At the HISS level, O interstitial near the a-Al2O3/β-Ga2O3(-201) interface (4.2 Å into the β-Ga2O3 from interface 1, bonded to 2 O at charge +2, bonded to 3 Ga at charge -2, Fermi level at the VBM of β-Ga2O3, against O2 molecules) (remark: one site in one model; not checked against measurements) shows an E_form(q = +2) of -1.01 eV, an E_form(q = 0) of 2.22 eV and an E_form(q = -1) of 6.53 eV.
At the r²SCAN on r²SCAN+rVV10 geometries level, intact adsorbed SiMe2(NMe2)2 on clean (100) surface of MgO (surface coverage 0.71 nm⁻²) shows a change in vacuum level on adsorption (after minus before) of -0.65 eV.
At the RPBE//r²SCAN+rVV10 level, the reaction O-Zr(NMe2)3* + N2H4 → O-Zr(NMe2)2(NHNH2)* + HNMe2 (co-reactant's ligand exchange; following O-H* + Zr(NMe2)4 → O-Zr(NMe2)3* + HNMe2; the grafted Zr is bonded to one O and one OH of the surface) on α-cristobalite SiO2(101) with 4.9 single silanols per nm² (1.63 nm² cell) (remark: r2SCAN+rVV10 missed its lab check on barriers; a barrierless path may exist; the starting surface has a lower form) shows a forward barrier from the adsorbed state of 0.67 eV and a TS energy relative to isolated reactants of 0.67 eV.
According to optB88-vdW//rev-vdW-DF2, the reaction (Cp)* → CHCHCHCHCH* on Cu(111) (remark: not checked against measurements) has a reaction energy E_rxn, non-interacting separate adsorbates of 1.56 eV.
At the r²SCAN on r²SCAN+rVV10 geometries level, a Cl atom (in Cl3Mo; bonded to Mo) of reacted MoCl5 (split into Cl3Mo (on Si) and 2 × Cl (on Si)) on bare Si(100), with buckled dimers (p(2×2)) (coverage 0.85 per nm²) (remark: other products may be lower) shows a ground-state Bader charge of Cl of -0.50 e, a Bader charge of Cl with the core hole (hole charge included) of 0.08 e and a number of electrons gained by the adsorbate on core-hole formation from Bader analysis, which overestimates the charge transfer of 0.56.
At the HSE06 on r²SCAN geometries level, an O atom (bonded to 1 In and 2 Ga; 3.38 Å from the defect) at an O vacancy (charge 0; the missing O was bonded to 3 In and 1 Ga; nearest metals Ga at 1.6 Å, In at 1.8 Å, In at 2.6 Å, In at 2.7 Å and Ga at 3.2 Å) in In-Ga-Zn oxide (amorphous, 1:4:1 metal atomic ratio) (remark: such values missed their lab check; a learned potential made the glass) shows a ¹⁷O NMR quadrupolar coupling parameter C_Q of 6.54 MHz.
At the ωB97M-V/SMD//B3LYP-D4 with no outer waters level, [MoO(C2H3O2)(OH)2(H2O)2] in aqueous solution (distorted octahedral, doublet, ligand bound by 1 carboxyl O; ligand, in any protonation state: acetate) shows an atomic spin population of molybdenum of 0.98.
According to optB88-vdW on rev-vdW-DF2 geometries, an ordered monolayer of the carboxylic acid C3H6O2 (R-COOH → RCOO* + ½ H2, R = ethyl) on (111) face of bare rhodium (remark: not checked against measurements; a small difference, which magnifies errors) has an incremental reaction energy per added molecule (4.02 → 4.60 nm⁻², negative if exothermic) of -1.4 eV and an incremental reaction energy per added molecule (4.60 → 5.36 nm⁻², negative if exothermic) of -1.1 eV.